Calculated properties

| Crystal | Space group | Case | Functional | Remark | Result |
|---|---|---|---|---|---|
| monoclinic HfO2 | P21/c | interstitial O (O(i)), charge +1, spin 1/2, about C1 symmetry, nucleus: O with 3 Hf at 2.05 to 2.13 Å and 1 O at 2.30 Å, 2.3 Å from the atom with the most spin | HSE06 | - | a_iso(¹⁷O) -23.0 MHz; axial component of the ¹⁷O hyperfine tensor, (A∥ − A_iso)/2 -17.0 MHz; ¹⁷O quadrupole coupling constant 1.12 MHz; η 0.29; integrated spin magnetization in the atom's Voronoi volume 0.097 electrons; PAW-sphere s spin population of the atom 0.003 electrons |
| alpha-quartz SiO2 | P3221 | C on Si's site, charge -1, spin 1/2, about C1 symmetry, nucleus: O with 1 C at 1.36 Å and 1 Si at 1.63 Å, 1.36 Å from the atom with the most spin, the lower in isotropic coupling's size of 2 such | r2SCAN on HSE06 geometries | this charge is never the stable one; in a test radical the isotropic part was over 25% off the all-electron value | a_iso(¹⁷O) -13.6 MHz; axial component of the ¹⁷O hyperfine tensor, (A∥ − A_iso)/2 -18.5 MHz |
| α-Al2O3 | - | C–N complex (C(Al)–N(O)), charge +1, spin 1/2, about C1 symmetry, nucleus: O with 1 C at 1.31 Å and 2 Al at 2.02 to 2.21 Å, 2.3 Å from the atom with the most spin | HSE06 | this charge is never the stable one | a_iso(¹⁷O) -3.49 MHz; axial component of the ¹⁷O hyperfine tensor, (A∥ − A_iso)/2 -7.16 MHz; ¹⁷O quadrupole coupling constant -8.45 MHz; η 0.56; integrated spin magnetization in the atom's Voronoi volume 0.037 electrons; PAW-sphere s spin population of the atom 0.001 electrons |